First-principles data

Compound & Case & Functional & Smallest ∠(Cl–Ge–N) [degrees] & ∠(Cl–Ge–N)_max [degrees] & ∠N–Ge–N [degrees] \\
\hline
gaseous GeCl3(Me-amd)⁻ & doublet, anion of: trichloro(N,N'-dimethylacetamidinato)germane & ωB97X-D3(BJ) & 85 & 157 & 62 \\